DFT results

1. InGa3Tl2P6 (P-4m2, no. 115): DFT (PBE) calculated energy gap 0.45 eV
2. PbGe2Se3 (P-3m1), +0.8% biaxial strain in the (0001) plane: DFT (LDA) calculated energy gap 0.00 eV
3. MgZnO2 (P3m1): GW (G0W0@PBE) calculated energy gap 3.05 eV; vs measured: Mg0.5Zn0.5O (alloy): band gap = 4.5 eV (film, metastable solid solution)
4. WVS2Te2 (P-6m2, no. 187), keeping the WMoS2Te2 lattice: DFT (LDA) calculated energy gap 0.00 eV
5. CsAuBr2Cl (Cm, no. 8): HSE06@PBE (remark: doubtful: the step to a band edge, which was taken from another method's bands, may not hold here) calculated energy gap 0.66 eV
6. zinc-blende ZnS (F-43m), +1% uniaxial strain along [110], other dimensions held: GW (G0W0@PBE) calculated energy gap 3.06 eV; vs measured: unstrained ZnS (zincblende, F-43m): band gap = 3.54 eV (300 K, direct)
7. CoPdNi2Si2Ge2 (Pm, no. 6): DFT (LDA) calculated energy gap 0.00 eV
8. Cd3SSeTe (Cm, no. 8): DFT (PBE) calculated energy gap 0.00 eV
9. InGa3Al2N6 (P3m1): HSE06@PBE calculated energy gap 2.19 eV
10. NaSr2CBr (P4mm, no. 99), -0.75% uniaxial deformation along [100]: DFT (LDA) calculated energy gap 0.00 eV
11. Ge2SiC (P3m1, no. 156), biaxially strained by +3% in the (0001) plane, cell otherwise fixed: DFT (PBE) calculated energy gap 0.00 eV
12. GeSi2N4 (Pm), +1% biaxial strain in the (001) plane: DFT (PBE) calculated energy gap 3.34 eV
13. LaTiO3 (P3m1, no. 156), keeping the LaYO3 lattice: DFT (PBE) calculated energy gap 0.00 eV; vs measured: unstrained LaTiO3 (phase not stated): band gap = 0.2 eV (Mott insulating phase, approximate)
14. B4AlNP4 (R3m, no. 160): PBEsol0 calculated energy gap 2.53 eV
15. Ni2GeSi (Pmn2_1, no. 31), biaxially strained by +2% in the (010) plane, cell otherwise fixed: DFT (PBEsol) calculated energy gap 0.00 eV
16. GaSe, sheet, on the lattice of GaS: PBEsol+D3(BJ) calculated energy gap 1.95 eV